## Ga4PAsSb2 (R3m), at 1.5 GPa
SevenNet-l3i5 (machine-learned potential) results
lowest optical phonon frequency at Γ (imaginary shown as negative): 40.27 cm⁻¹

## LiNbO3-type magnesium metatitanate
optPBE-vdW results
lowest optical phonon frequency at Γ (imaginary shown as negative): 239.5 cm⁻¹

## CsMg4PAs2 (P4/mmm), +1% biaxial strain in the (100) plane
DFT-PBEsol results
lowest optical phonon frequency at Γ (imaginary shown as negative): 37.95 cm⁻¹

## CdMg3O4 (P-4m2)
DFT-PBEsol results
lowest optical phonon frequency at Γ (imaginary shown as negative): 86.44 cm⁻¹

## CdSbBr (P2_1/m)
rVV10 results
lowest optical phonon frequency at Γ (imaginary shown as negative): 19.31 cm⁻¹

## Ni3Sn4 (C2/m), at 10 GPa
PET-OMat-S (machine-learned potential) results
lowest optical phonon frequency at Γ (imaginary shown as negative): 101.9 cm⁻¹

## W2Ti (Cmcm)
DFT-PBEsol results
lowest optical phonon frequency at Γ (imaginary shown as negative): 120.9 cm⁻¹

## AgHSe (Aem2)
PBEsol+D3(BJ) results
lowest optical phonon frequency at Γ (imaginary shown as negative): 31.37 cm⁻¹